With LAK on r2SCAN geometries, we obtain for an O atom (bonded to 2 Ga and 1 Zn; to 1 In and 2 Ga without the defect; 2.56 Å from the defect) at an O vacancy holding two H (charge 0; as two H on metals; the missing O was bonded to 2 In and 1 Ga; nearest metals In at 2.0 Å, Ga at 2.0 Å, In at 2.9 Å, Ga at 3.6 Å and Ga at 3.9 Å) in amorphous form of InGaZnO4 (remark: such values missed their lab check; a learned potential made the glass; includes a lasting rearrangement of the glass) a C_Q (e²qQ/h) of ¹⁷O of 5.21 MHz.